DFT results

[r2SCAN+rVV10] Nb4C3Sb2(0001) surface (R-3m): surface energy per unit area = 0.19 J/m2
[r²SCAN] GaMg15Si15BAs32(01-1) surface (P1) (remark: may be polar): surface energy per unit area = 0.71 J/m2
[r²SCAN] LiRhAl2 (Fm-3m), (110) surface: surface energy per unit area = 1.43 J/m2
[r2SCAN+rVV10] InLi3Sb2(112) surface (I-42d) (remark: may be polar): surface energy per unit area = 0.52 J/m2
[r²SCAN] MnMg6O8(110) surface (Cmcm): surface energy per unit area = 1.56 J/m2
[r²SCAN] AgCuNb(001) surface (P4/nmm): surface energy per unit area = 0.86 J/m2
[r²SCAN] Ag4SO4Te(111) surface (P2_13) (remark: may be polar): surface energy per unit area = 0.50 J/m2
[r2SCAN+rVV10] WErHoB6(10-12) surface (P6mm): surface energy per unit area = 2.67 J/m2
[r²SCAN] RhMnSc2(311) surface (Fm-3m): surface energy per unit area = 1.44 J/m2
[r2SCAN+rVV10] InTh5Te4 (Pmma), (001) surface: surface energy per unit area = 0.90 J/m2
[r2SCAN+rVV10] Cs8S4H7Se3F(021) surface (Pm): surface energy per unit area = 0.28 J/m2
[r2SCAN+rVV10] Nb2SnInS4(0001) surface (R-3m): surface energy per unit area = 0.22 J/m2
[r²SCAN] SnRu6Ta5(121) surface (P2/m): surface energy per unit area = 2.03 J/m2
[r2SCAN+rVV10] Li2BaMg2Si2 (R-3m), (0001) surface: surface energy per unit area = 0.86 J/m2
[r²SCAN] Al4CuNi5Mn6(11-20) surface (R3m): surface energy per unit area = 1.73 J/m2
[GGA-PBEsol] Mo3Ta2Mg2N8(102) surface (Cmc2_1) (remark: may be polar): surface energy per unit area = 2.57 J/m2
[r²SCAN] Al2GaN3(010) surface (Cc): surface energy per unit area = 2.22 J/m2
[r²SCAN] Ba5Ge4S3(011) surface (P2_1/m): surface energy per unit area = 0.40 J/m2
[r2SCAN+rVV10] ThLa2(051) surface (Immm): surface energy per unit area = 0.99 J/m2
[r²SCAN] ReCoB (Pnma), (112) surface, no spin: surface energy per unit area = 2.88 J/m2
[GGA-PBEsol] TiRe (Pm-3m), (221) surface: surface energy per unit area = 3.26 J/m2
[r2SCAN+rVV10] Al5As3Se3(010) surface (Pmc2_1): surface energy per unit area = 0.65 J/m2
[r²SCAN] InNi2Hf2Sb(100) surface (I-42d), NSP calculation: surface energy per unit area = 1.99 J/m2
[r²SCAN] Pd4LaBaSi4(103) surface (P4/mmm): surface energy per unit area = 0.96 J/m2